Relaxed structures from a DFT study of these cases:
- the C-H pair (interstitial C and interstitial H) in Mo (Im-3m); 108-site supercell
- interstitial C in Mo (Im-3m); 108-site supercell
- interstitial H in Mo (Im-3m); 108-site supercell

They can include metastable forms, forms that only their symmetry keeps from distorting, and reference structures, such as a clean host or a free molecule. Many lattices were held, and may come from another functional. Learned potentials proposed many of the starting structures, and made any amorphous part.

A supercell with interstitial C and interstitial H (1 C, 1 H and 108 Mo atoms), relaxed in r2SCAN:
110
Lattice="0 -9.4647 -9.4647 9.4647 -9.4647 0 -9.4647 -9.4647 0" pbc="T T T"
Mo -3.158 -22.083 -9.46
Mo 0.003 -22.08 -9.463
Mo -6.301 -18.933 -9.462
Mo -6.301 -15.771 -9.462
Mo -3.158 -12.621 -9.46
Mo 0.003 -12.624 -9.463
Mo -3.16 -18.935 -9.438
Mo -0.004 -18.934 -9.441
Mo -3.16 -15.769 -9.438
Mo -0.004 -15.77 -9.441
Mo 7.963 -17.352 -8.268
Mo -1.571 -23.662 -7.913
Mo 1.584 -23.659 -7.888
Mo -4.735 -20.514 -7.88
Mo -1.579 -20.517 -7.876
Mo 1.577 -20.512 -7.881
Mo 4.73 -20.501 -7.889
Mo -7.871 -17.352 -7.917
Mo -4.739 -17.352 -7.877
Mo -1.586 -17.352 -7.855
Mo 1.554 -17.352 -7.879
Mo 4.602 -17.352 -7.942
Mo -4.735 -14.19 -7.88
Mo -1.579 -14.187 -7.876
Mo 1.577 -14.192 -7.881
Mo 4.73 -14.203 -7.889
Mo -1.571 -11.042 -7.913
Mo 1.584 -11.045 -7.888
H 6.285 -17.352 -7.469
Mo -0.002 -22.103 -6.31
Mo -3.163 -18.939 -6.309
Mo 0.002 -18.937 -6.31
Mo 3.164 -18.932 -6.307
Mo -6.325 -15.776 -6.311
Mo -3.163 -15.765 -6.309
Mo 0.002 -15.766 -6.31
Mo 3.164 -15.772 -6.307
Mo 6.362 -15.8 -6.281
Mo -6.307 -12.618 -6.31
Mo -3.151 -12.596 -6.309
Mo -0.002 -12.601 -6.31
Mo 3.157 -12.621 -6.31
Mo 6.314 -12.643 -6.309
Mo 3.14 -9.464 -6.311
Mo -3.103 -9.439 -6.281
Mo -0.019 -9.437 -6.304
C -1.498 -7.887 -6.294
Mo -0.019 -6.338 -6.304
Mo -1.579 -17.352 -4.763
Mo -1.577 -20.516 -4.74
Mo 1.582 -20.512 -4.739
Mo -4.74 -17.352 -4.743
Mo 1.58 -17.352 -4.743
Mo 4.721 -17.352 -4.702
Mo -7.883 -14.194 -4.732
Mo -4.734 -14.191 -4.739
Mo -1.577 -14.188 -4.74
Mo 1.582 -14.192 -4.739
Mo 4.736 -14.199 -4.736
Mo 7.893 -14.192 -4.702
Mo -4.728 -11.04 -4.736
Mo -1.572 -11.047 -4.702
Mo 1.582 -11.045 -4.732
Mo 4.73 -11.048 -4.739
Mo 1.585 -7.887 -4.704
Mo -1.583 -7.887 -4.348
Mo -3.159 -18.932 -3.179
Mo 0.003 -18.933 -3.181
Mo -6.306 -15.77 -3.16
Mo -3.159 -15.771 -3.179
Mo 0.003 -15.771 -3.181
Mo 3.152 -15.77 -3.156
Mo -9.458 -12.614 -3.156
Mo -6.308 -12.619 -3.155
Mo -3.157 -12.624 -3.156
Mo 0.007 -12.625 -3.156
Mo 3.157 -12.62 -3.155
Mo 6.308 -12.615 -3.156
Mo -6.313 -9.469 -3.156
Mo 3.159 -9.469 -3.16
Mo -3.184 -9.494 -3.095
Mo 0.027 -9.494 -3.1
Mo -3.184 -6.28 -3.095
Mo 0.027 -6.28 -3.1
Mo -1.579 -17.352 -1.695
Mo 1.588 -17.352 -1.605
Mo -4.739 -14.192 -1.588
Mo -1.577 -14.192 -1.599
Mo 1.588 -14.187 -1.592
Mo 4.725 -14.186 -1.567
Mo -7.877 -11.052 -1.592
Mo -4.74 -11.053 -1.567
Mo -1.578 -11.052 -1.553
Mo 1.583 -11.053 -1.571
Mo 4.726 -11.047 -1.588
Mo 7.887 -11.047 -1.599
Mo -4.738 -7.887 -1.555
Mo 1.576 -7.887 -1.556
Mo 4.721 -7.887 -1.603
Mo -1.578 -4.722 -1.553
Mo 1.583 -4.721 -1.571
Mo -1.58 -7.887 -1.458
Mo -3.178 -15.743 -0.062
Mo 0.043 -15.739 -0.062
Mo -9.421 -9.5 -0.062
Mo 6.287 -9.496 -0.062
Mo -6.309 -12.619 -0.001
Mo 3.156 -12.621 -0.001
Mo 3.131 -9.477 -0.012
Mo 3.131 -6.298 -0.012

A supercell with interstitial C and interstitial H (1 C, 1 H and 108 Mo atoms), relaxed in r2SCAN:
110
Lattice="0 -9.4647 -9.4647 9.4647 -9.4647 0 -9.4647 -9.4647 0" pbc="T T T"
Mo 0.003 -22.081 -9.463
Mo -6.304 -18.934 -9.461
Mo -6.304 -15.773 -9.462
Mo -3.158 -12.624 -9.462
Mo 0.004 -12.625 -9.462
Mo -3.159 -18.932 -9.438
Mo 0.002 -18.934 -9.438
Mo -3.159 -15.771 -9.436
Mo 0.003 -15.771 -9.438
Mo 7.937 -17.373 -8.263
Mo 1.581 -23.664 -7.887
Mo -1.564 -23.647 -7.913
Mo -4.736 -20.512 -7.881
Mo -1.579 -20.514 -7.877
Mo 1.579 -20.514 -7.881
Mo 4.732 -20.512 -7.887
Mo -7.884 -17.354 -7.914
Mo -4.741 -17.352 -7.877
Mo -1.58 -17.351 -7.856
Mo 1.577 -17.354 -7.877
Mo 4.669 -17.387 -7.913
H 6.287 -16.51 -7.924
Mo -4.736 -14.194 -7.881
Mo -1.578 -14.189 -7.877
Mo 1.58 -14.195 -7.881
Mo 4.726 -14.189 -7.89
Mo -1.576 -11.046 -7.913
Mo 1.579 -11.044 -7.887
Mo -0.002 -22.103 -6.309
Mo -3.165 -18.936 -6.311
Mo 0.005 -18.938 -6.31
Mo 3.166 -18.936 -6.305
Mo -6.331 -15.778 -6.31
Mo -3.164 -15.766 -6.313
Mo 0.006 -15.767 -6.311
Mo 3.171 -15.776 -6.305
Mo -6.31 -12.621 -6.311
Mo -3.152 -12.598 -6.312
Mo -0.002 -12.6 -6.311
Mo 3.155 -12.62 -6.309
Mo 6.312 -12.635 -6.308
Mo 3.134 -9.463 -6.311
Mo -3.118 -9.433 -6.295
Mo -0.033 -9.433 -6.306
C -1.573 -7.89 -6.305
Mo -0.038 -6.344 -6.305
Mo 6.354 -15.792 -6.23
Mo -1.578 -17.35 -4.764
Mo -1.578 -20.514 -4.742
Mo 1.581 -20.513 -4.739
Mo -4.742 -17.352 -4.744
Mo 1.585 -17.352 -4.743
Mo 4.726 -17.355 -4.701
Mo -7.887 -14.197 -4.734
Mo -4.736 -14.192 -4.743
Mo -1.576 -14.186 -4.745
Mo 1.582 -14.192 -4.74
Mo 4.732 -14.193 -4.728
Mo 7.893 -14.188 -4.696
Mo -4.733 -11.042 -4.734
Mo -1.576 -11.042 -4.707
Mo 1.578 -11.043 -4.733
Mo 4.728 -11.045 -4.74
Mo 1.579 -7.887 -4.707
Mo -1.575 -7.89 -4.351
Mo -3.16 -18.931 -3.184
Mo 0.004 -18.933 -3.182
Mo -6.306 -15.771 -3.16
Mo -3.158 -15.768 -3.193
Mo 0.004 -15.77 -3.184
Mo 3.152 -15.771 -3.154
Mo -9.459 -12.614 -3.156
Mo -6.312 -12.617 -3.156
Mo -3.158 -12.62 -3.161
Mo 0.006 -12.621 -3.159
Mo 3.154 -12.619 -3.153
Mo 6.306 -12.614 -3.154
Mo -6.315 -9.469 -3.155
Mo 3.157 -9.469 -3.159
Mo -3.184 -9.491 -3.095
Mo 0.03 -9.493 -3.098
Mo -3.183 -6.28 -3.088
Mo 0.029 -6.281 -3.097
Mo -1.576 -17.351 -1.696
Mo 1.586 -17.351 -1.603
Mo -4.744 -14.182 -1.599
Mo -1.573 -14.181 -1.611
Mo 1.587 -14.188 -1.589
Mo 4.724 -14.187 -1.565
Mo -7.876 -11.053 -1.593
Mo 1.585 -11.052 -1.569
Mo 4.724 -11.05 -1.589
Mo -4.74 -11.049 -1.566
Mo -1.577 -11.047 -1.553
Mo 7.887 -11.049 -1.603
Mo -4.739 -7.887 -1.552
Mo 1.582 -7.887 -1.552
Mo 4.721 -7.889 -1.604
Mo -1.576 -4.724 -1.551
Mo 1.586 -4.725 -1.568
Mo -1.578 -7.886 -1.458
Mo -3.174 -15.719 -0.118
Mo 0.035 -15.744 -0.06
Mo -9.427 -9.502 -0.061
Mo 6.285 -9.504 -0.064
Mo -3.158 -12.611 0
Mo 3.154 -12.622 0.001
Mo 3.142 -9.477 -0.003
Mo 3.15 -6.305 -0.003
Mo 3.155 -3.154 -0.001

A supercell with interstitial C and interstitial H (1 C, 1 H and 108 Mo atoms), relaxed in r2SCAN:
110
Lattice="0 -9.4647 -9.4647 9.4647 -9.4647 0 -9.4647 -9.4647 0" pbc="T T T"
Mo -6.303 -18.934 -9.463
Mo 3.148 -18.934 -9.463
Mo -3.158 -12.627 -9.462
Mo 0.003 -12.627 -9.462
Mo -3.158 -18.933 -9.438
Mo 0.003 -18.933 -9.438
Mo -3.155 -15.772 -9.439
Mo 0 -15.772 -9.439
H -1.577 -25.125 -8.862
Mo 7.887 -17.407 -8.258
Mo 1.582 -23.658 -7.886
Mo -1.577 -23.585 -7.867
Mo -4.737 -20.509 -7.881
Mo -1.577 -20.503 -7.873
Mo 1.582 -20.509 -7.881
Mo 4.733 -20.509 -7.886
Mo -7.879 -17.358 -7.912
Mo -4.739 -17.351 -7.878
Mo 1.584 -17.351 -7.878
Mo 4.724 -17.358 -7.912
Mo -1.577 -17.349 -7.855
Mo -4.734 -14.192 -7.881
Mo -1.577 -14.188 -7.876
Mo 1.58 -14.192 -7.881
Mo 4.728 -14.193 -7.886
Mo -1.577 -11.045 -7.913
Mo 1.577 -11.044 -7.886
Mo 0.003 -22.091 -6.3
Mo -3.163 -18.934 -6.308
Mo 0.008 -18.934 -6.308
Mo 3.176 -18.927 -6.31
C 7.887 -17.344 -6.309
Mo -6.326 -15.776 -6.311
Mo -3.162 -15.765 -6.31
Mo 0.007 -15.765 -6.31
Mo 3.171 -15.776 -6.311
Mo 6.339 -15.81 -6.3
Mo -6.308 -12.619 -6.309
Mo -3.151 -12.599 -6.308
Mo -0.003 -12.599 -6.308
Mo 3.153 -12.619 -6.309
Mo 6.307 -12.627 -6.3
Mo 3.134 -9.463 -6.31
Mo -3.121 -9.429 -6.306
Mo -0.034 -9.429 -6.306
Mo -0.029 -6.345 -6.3
Mo -1.577 -17.349 -4.762
Mo -1.577 -20.511 -4.739
Mo 1.585 -20.51 -4.738
Mo -4.742 -17.351 -4.744
Mo 1.587 -17.351 -4.744
Mo 4.733 -17.353 -4.708
Mo -7.889 -14.197 -4.734
Mo -4.736 -14.192 -4.74
Mo -1.577 -14.188 -4.739
Mo 1.581 -14.192 -4.74
Mo 4.734 -14.197 -4.734
Mo 7.887 -14.194 -4.699
Mo -4.732 -11.042 -4.733
Mo -1.577 -11.043 -4.706
Mo 1.577 -11.042 -4.733
Mo 4.725 -11.045 -4.738
Mo 1.577 -7.889 -4.708
Mo -1.577 -7.89 -4.357
Mo -3.161 -18.933 -3.18
Mo 0.006 -18.933 -3.18
Mo -6.311 -15.772 -3.16
Mo -3.16 -15.772 -3.183
Mo 0.005 -15.772 -3.183
Mo 3.156 -15.772 -3.16
Mo -9.461 -12.616 -3.155
Mo -6.31 -12.619 -3.157
Mo -3.158 -12.623 -3.156
Mo 0.003 -12.623 -3.156
Mo 3.156 -12.619 -3.157
Mo 6.306 -12.616 -3.155
Mo -6.311 -9.471 -3.16
Mo 3.156 -9.471 -3.16
Mo -3.182 -9.495 -3.098
Mo 0.027 -9.495 -3.098
Mo -3.182 -6.282 -3.1
Mo 0.027 -6.282 -3.1
Mo -1.577 -17.362 -1.699
Mo 1.598 -17.358 -1.611
Mo -4.753 -14.185 -1.597
Mo -1.577 -14.18 -1.607
Mo 1.598 -14.185 -1.597
Mo 4.728 -14.19 -1.568
Mo -7.877 -11.053 -1.59
Mo -4.74 -11.05 -1.569
Mo 1.585 -11.05 -1.569
Mo 4.722 -11.053 -1.59
Mo 7.887 -11.053 -1.601
Mo -1.577 -11.045 -1.55
Mo -4.736 -7.888 -1.555
Mo 1.581 -7.888 -1.555
Mo 4.712 -7.893 -1.611
Mo -1.577 -4.727 -1.552
Mo 1.582 -4.725 -1.568
Mo -1.577 -7.887 -1.461
Mo 0.109 -15.759 -0.074
Mo -9.43 -9.503 -0.058
Mo 6.275 -9.503 -0.058
Mo 6.2 -6.295 -0.074
Mo -3.165 -12.614 0.001
Mo 0.01 -12.614 0.001
Mo 3.159 -12.62 0
Mo -6.291 -6.307 0
Mo 3.136 -6.307 0
Mo 3.151 -3.155 0

A supercell with interstitial C and interstitial H (1 C, 1 H and 108 Mo atoms), relaxed in r2SCAN:
110
Lattice="0 -9.4647 -9.4647 9.4647 -9.4647 0 -9.4647 -9.4647 0" pbc="T T T"
Mo -3.158 -22.08 -9.462
Mo -6.306 -18.934 -9.462
Mo 3.153 -15.771 -9.46
Mo -3.156 -12.623 -9.464
Mo 0.005 -12.624 -9.461
Mo 3.156 -12.62 -9.462
Mo -3.161 -18.933 -9.439
Mo 0.004 -18.931 -9.439
Mo -3.157 -15.77 -9.439
Mo 0.005 -15.77 -9.438
Mo 7.88 -17.358 -8.267
Mo -1.588 -23.66 -7.923
Mo 1.609 -23.66 -7.947
Mo -4.739 -20.512 -7.879
Mo -1.584 -20.507 -7.881
Mo 1.584 -20.508 -7.884
Mo 4.732 -20.507 -7.888
Mo -7.886 -17.355 -7.916
Mo -4.741 -17.352 -7.879
Mo 1.586 -17.351 -7.877
Mo 4.73 -17.354 -7.913
Mo -1.579 -17.35 -7.856
Mo -4.731 -14.192 -7.881
Mo -1.576 -14.188 -7.877
Mo 1.582 -14.193 -7.878
Mo 4.733 -14.199 -7.885
Mo -1.58 -11.045 -7.914
Mo 1.575 -11.043 -7.887
H 0.778 -23.719 -6.31
Mo -0.035 -22.044 -6.31
Mo -3.165 -18.935 -6.31
Mo 0.005 -18.927 -6.31
Mo 3.173 -18.924 -6.31
Mo -6.319 -15.79 -6.31
Mo -3.163 -15.766 -6.31
Mo 0.008 -15.764 -6.31
Mo 3.174 -15.777 -6.31
Mo 6.338 -15.812 -6.31
Mo -6.296 -12.608 -6.31
Mo -3.152 -12.601 -6.31
Mo -0.003 -12.601 -6.31
Mo 3.153 -12.62 -6.31
Mo 6.305 -12.639 -6.31
Mo 3.132 -9.466 -6.31
Mo -3.122 -9.433 -6.31
Mo -0.038 -9.44 -6.31
C -1.595 -7.912 -6.31
Mo -0.075 -6.414 -6.31
Mo -1.579 -17.35 -4.764
Mo -1.584 -20.507 -4.739
Mo 1.584 -20.508 -4.736
Mo -4.741 -17.352 -4.741
Mo 1.586 -17.351 -4.743
Mo 4.73 -17.354 -4.707
Mo -7.856 -14.195 -4.673
Mo -4.731 -14.192 -4.738
Mo -1.576 -14.188 -4.743
Mo 1.582 -14.193 -4.741
Mo 4.733 -14.199 -4.734
Mo 7.876 -14.195 -4.696
Mo -4.732 -11.042 -4.731
Mo -1.58 -11.045 -4.706
Mo 1.575 -11.043 -4.733
Mo 4.726 -11.047 -4.74
Mo 1.579 -7.891 -4.704
Mo -1.585 -7.894 -4.352
Mo 0.003 -22.076 -3.152
Mo -3.161 -18.933 -3.18
Mo 0.004 -18.931 -3.181
Mo -3.157 -15.77 -3.18
Mo 0.005 -15.77 -3.182
Mo 3.153 -15.771 -3.159
Mo -3.156 -12.623 -3.156
Mo 0.005 -12.624 -3.159
Mo 3.156 -12.62 -3.158
Mo 6.307 -12.616 -3.158
Mo -6.313 -9.467 -3.155
Mo 3.159 -9.469 -3.158
Mo -6.299 -15.775 -3.148
Mo -6.301 -12.614 -3.144
Mo -3.185 -9.495 -3.096
Mo 0.028 -9.493 -3.1
Mo -3.182 -6.283 -3.099
Mo 0.027 -6.286 -3.098
Mo -1.578 -17.352 -1.695
Mo 1.585 -17.352 -1.603
Mo -4.738 -14.189 -1.585
Mo -1.575 -14.19 -1.605
Mo 1.588 -14.189 -1.596
Mo 4.727 -14.189 -1.57
Mo -7.879 -11.05 -1.585
Mo -4.739 -11.049 -1.565
Mo -1.578 -11.048 -1.553
Mo 1.586 -11.05 -1.57
Mo 4.726 -11.049 -1.589
Mo 7.887 -11.048 -1.602
Mo -4.737 -7.889 -1.554
Mo 1.585 -7.887 -1.552
Mo 4.727 -7.889 -1.601
Mo -1.575 -4.725 -1.55
Mo 1.588 -4.724 -1.559
Mo -1.578 -7.888 -1.46
Mo 0.027 -15.75 -0.057
Mo -3.182 -15.747 -0.055
Mo -9.437 -9.493 -0.055
Mo 6.28 -9.495 -0.059
Mo 0.003 -12.611 -0.003
Mo 3.163 -12.614 -0.011
Mo 3.152 -9.467 0.001
Mo -6.299 -6.31 -0.007

A supercell with interstitial C and interstitial H (1 C, 1 H and 108 Mo atoms), relaxed in r2SCAN:
110
Lattice="0 -9.4647 -9.4647 9.4647 -9.4647 0 -9.4647 -9.4647 0" pbc="T T T"
Mo -3.159 -22.08 -9.46
Mo 0.001 -22.081 -9.463
Mo -6.305 -18.933 -9.463
Mo -6.307 -15.773 -9.463
Mo 3.151 -15.77 -9.462
Mo -3.159 -18.934 -9.437
Mo 0.002 -18.934 -9.44
Mo -3.159 -15.775 -9.437
Mo 0.004 -15.771 -9.438
Mo 7.891 -17.353 -8.265
Mo -1.517 -11.045 -7.95
Mo -1.577 -23.659 -7.913
Mo 1.575 -23.663 -7.888
Mo -4.735 -20.511 -7.881
Mo -1.579 -20.516 -7.877
Mo 1.573 -20.512 -7.883
Mo 4.673 -20.508 -7.92
Mo -7.886 -17.352 -7.913
Mo -4.741 -17.353 -7.876
Mo -1.578 -17.354 -7.856
Mo 1.585 -17.352 -7.878
Mo 4.728 -17.348 -7.915
Mo -4.74 -14.196 -7.881
Mo -1.574 -14.192 -7.878
Mo 1.584 -14.192 -7.88
Mo 4.733 -14.196 -7.886
Mo 1.586 -11.041 -7.889
H -3.153 -10.986 -7.083
Mo -0.003 -22.104 -6.311
Mo -3.163 -18.939 -6.31
Mo 0.008 -18.937 -6.311
Mo 3.175 -18.922 -6.308
Mo 6.351 -18.818 -6.265
C 7.894 -17.334 -6.308
Mo -6.329 -15.779 -6.309
Mo -3.163 -15.777 -6.307
Mo 0.008 -15.769 -6.309
Mo 3.175 -15.775 -6.31
Mo 6.347 -15.798 -6.308
Mo -3.152 -12.659 -6.277
Mo -6.314 -12.624 -6.309
Mo 0.002 -12.602 -6.309
Mo 3.156 -12.619 -6.311
Mo 6.313 -12.638 -6.31
Mo 3.134 -9.462 -6.311
Mo -0.035 -9.423 -6.308
Mo -0.036 -6.341 -6.306
Mo -1.577 -17.355 -4.763
Mo -1.578 -20.516 -4.745
Mo 1.579 -20.512 -4.742
Mo -4.742 -17.355 -4.741
Mo 1.586 -17.351 -4.742
Mo 4.727 -17.343 -4.699
Mo -7.888 -14.198 -4.733
Mo -4.741 -14.202 -4.733
Mo -1.574 -14.198 -4.736
Mo 1.582 -14.193 -4.74
Mo 4.733 -14.195 -4.731
Mo 7.888 -14.194 -4.705
Mo -4.745 -11.045 -4.72
Mo -1.567 -11.045 -4.694
Mo 1.579 -11.041 -4.736
Mo 4.728 -11.046 -4.742
Mo 1.578 -7.886 -4.707
Mo -1.57 -7.879 -4.35
Mo 0.004 -22.08 -3.158
Mo -3.159 -18.934 -3.18
Mo 0.004 -18.934 -3.183
Mo 3.151 -18.931 -3.156
Mo -6.308 -15.772 -3.155
Mo -3.159 -15.774 -3.178
Mo 0.005 -15.772 -3.179
Mo 3.149 -15.769 -3.155
Mo -6.309 -12.621 -3.154
Mo 0.003 -12.625 -3.157
Mo 3.154 -12.619 -3.157
Mo 6.306 -12.614 -3.158
Mo 3.157 -9.469 -3.159
Mo -3.158 -12.624 -3.149
Mo -3.183 -9.492 -3.095
Mo 0.027 -9.491 -3.098
Mo -3.182 -6.279 -3.097
Mo 0.031 -6.279 -3.096
Mo -1.575 -17.352 -1.695
Mo 1.585 -17.351 -1.603
Mo -4.739 -14.19 -1.586
Mo -1.578 -14.191 -1.6
Mo 1.584 -14.191 -1.591
Mo 4.723 -14.189 -1.567
Mo -7.877 -11.05 -1.59
Mo -4.739 -11.05 -1.566
Mo 1.583 -11.051 -1.57
Mo 4.723 -11.051 -1.596
Mo -1.579 -11.049 -1.553
Mo 7.888 -11.049 -1.609
Mo -4.739 -7.887 -1.553
Mo 1.583 -7.886 -1.555
Mo 4.724 -7.888 -1.601
Mo -1.577 -4.725 -1.553
Mo 1.587 -4.726 -1.569
Mo -1.578 -7.887 -1.459
Mo 0.035 -18.954 -0.063
Mo -3.182 -15.745 -0.052
Mo 0.028 -15.746 -0.056
Mo 6.281 -9.482 -0.066
Mo -6.308 -12.619 0
Mo 3.146 -12.625 -0.009
Mo 3.142 -9.465 -0.006
Mo -3.159 -3.17 -0.009
Mo 0.013 -3.163 -0.005
